First-principles data

VASP (PBE, initial state) run on dimer-reconstructed HO–Si(O)–S–Si–OH surface (strain: +0.5%) finished: O 1s BE shift = -0.64 eV, left-atom Si 2p core level shift = 0.70 eV, Si 2p chemical shift for the right-hand atom = 0.95 eV
r2SCAN ΔSCF with a full core hole run on HO–Si–O–Si(O)(O)–NH2 dimers at +0.5% strain finished: O 1s BE shift = -0.51 eV, Si 2p chemical shift for the right-hand atom = 3.53 eV